DFT (PBEsol) gives a Ta2NbGa2(1 0 0) slab (P4/mbm) (10.3 Å thick layer) a density of electronic states g(E) within roughly 0.2 eV on either side of the Fermi level of 0.686 states/eV per atom.
DFT (PBEsol) gives a thin (100)-oriented layer of FePt2Ni8 (~12 Å thick, indexed on the ordered crystal's axes, outermost Pt replaced by Mn) a density of electronic states g(E) within roughly 0.2 eV on either side of the Fermi level of 1.119 states/eV per atom, a DOS spin polarization near EF of -59.48 % and a maximum local spin moment of 3.793 μB.
WC predicts that the (001) surface of AuSnSb (P213) (10.0 Å film) has a density of electronic states g(E) within roughly 0.2 eV on either side of the Fermi level of 0.350 states/eV per atom.
TASK gives ZrNiGe (P63mc) a density of electronic states g(E) within roughly 0.2 eV on either side of the Fermi level of 0.229 states/eV per atom.